First-principles data

According to DFT (r2SCAN), a neutral O vacancy (next to 1 In and 1 Ti) in Ba3Ti2InO9 (P-3m1) (30-atom cell) has a mean outward relaxation of the nearest neighbours around the defect of 0.239 angstrom and a largest atomic shift in the host crystal of 0.318 angstrom.
According to DFT (r2SCAN), a neutral S-on-Te antisite (site 3 of 3) in Cd5ZnS3Te3 (Cm) (36-atom cell) has a mean outward relaxation of the nearest neighbours around the defect of -0.217 angstrom and a largest atomic shift in the host crystal of 0.240 angstrom.
At the DFT (r2SCAN) level, a neutral S-on-Pd antisite defect (site 1 of 2) in Pd2SrS4 (P2_1/m, #11) (28-atom host supercell) shows a mean outward relaxation of the nearest neighbours around the defect of 0.102 angstrom and a largest atomic shift in the host crystal of 0.144 angstrom.
At the DFT (r2SCAN) level, a neutral Cr vacancy defect in Cr2WV (Fm-3m, #225) (32-atom host supercell) shows a mean outward relaxation of the nearest neighbours around the defect of -0.046 angstrom and a largest atomic shift in the host crystal of 0.060 angstrom.
According to DFT (r2SCAN), a neutral Se vacancy defect in AgPd7Se2 (I4/mmm, #139) (30-atom host supercell) has a mean outward relaxation of the nearest neighbours around the defect of -0.116 angstrom and a largest atomic shift in the host crystal of 0.134 angstrom.
According to DFT (r2SCAN), a neutral O vacancy defect (6-fold site) in Li6PO5Br (F-43m, #216) (52-atom host supercell) has a mean outward relaxation of the nearest neighbours around the defect of 0.114 angstrom and a largest atomic shift in the host crystal of 0.114 angstrom.
At the DFT (r2SCAN) level, a neutral Se-on-Hg antisite (site 3 of 3) in CdHg6SeTe6 (Imm2) (28-atom cell) shows a mean outward relaxation of the nearest neighbours around the defect of 0.023 angstrom and a largest atomic shift in the host crystal of 0.690 angstrom.
According to DFT (r2SCAN), a neutral Ge vacancy (12-fold site) in Hf10Ge7 (P-31m) (34-atom cell) has a mean outward relaxation of the nearest neighbours around the defect of -0.005 angstrom and a largest atomic shift in the host crystal of 0.125 angstrom.
According to DFT-PBEsol, a neutral Mn vacancy defect in Ni4Fe3Mn (P2/m, #10) (32-atom host supercell) has a mean outward relaxation of the nearest neighbours around the defect of -0.033 angstrom and a largest atomic shift in the host crystal of 0.199 angstrom.
According to DFT (r2SCAN), a neutral Mg-on-Al antisite defect (4-fold site) in Al3MgSr (I-4m2, #119) (45-atom host supercell) has a mean outward relaxation of the nearest neighbours around the defect of 0.075 angstrom and a largest atomic shift in the host crystal of 0.075 angstrom.
At the DFT-PBEsol level, a neutral Te vacancy defect (site 1 of 3) in Hg6SSe2Te3 (P1, #1) (36-atom host supercell) shows a mean outward relaxation of the nearest neighbours around the defect of -0.463 angstrom and a largest atomic shift in the host crystal of 0.900 angstrom.
At the DFT-PBEsol level, a neutral U vacancy defect in UAsSb (P4/nmm, #129) (24-atom host supercell) shows a mean outward relaxation of the nearest neighbours around the defect of -0.036 angstrom and a largest atomic shift in the host crystal of 0.076 angstrom.
At the DFT (r2SCAN) level, a neutral As vacancy defect (next to 4 Al and 2 Ga) in Al6GaP3As4 (P-1, #2) (28-atom host supercell) shows a mean outward relaxation of the nearest neighbours around the defect of 0.185 angstrom and a largest atomic shift in the host crystal of 0.248 angstrom.
At the DFT (r2SCAN) level, a neutral Pt vacancy in CaPtP (P-3m1) (54-atom cell) shows a mean outward relaxation of the nearest neighbours around the defect of 0.072 angstrom and a largest atomic shift in the host crystal of 0.121 angstrom.
According to DFT (r2SCAN), a neutral In-on-Y antisite defect (site 3 of 3) in Ga2In3Y3N8 (Pm, #6) (32-atom host supercell) has a mean outward relaxation of the nearest neighbours around the defect of -0.066 angstrom and a largest atomic shift in the host crystal of 0.082 angstrom.
At the DFT (r2SCAN) level, a neutral Bi vacancy (4-fold site) in Bi2OS2 (Cmc21) (30-atom cell) (remark: doubtful: the result may have an error that comes from the set-up or the analysis) shows a mean outward relaxation of the nearest neighbours around the defect of 0.939 angstrom.